Compound	Symmetry	Case	Method	Bader partial charge q on one oxygen atom lying 3.0 Å from the defect center [e]	q_Bader(Si) averaged over 2 atoms 3.5 Å from the defect center [e]	Bader partial charge q on one silicon atom lying 3.8 Å from the defect center [e]	Bader partial charge q on one silicon atom lying 3.9 Å from the defect center [e]	Bader partial charge q on one silicon atom lying 4.2 Å from the defect center [e]	Bader partial charge q on one silicon atom lying 4.4 Å from the defect center [e]
α-quartz SiO₂	P3₂21, trigonal	Ga–As complex (Ga(Si)–As(Si)), defect charge of 0	r2SCAN	-1.35	3.25	3.25	3.25	3.25	3.25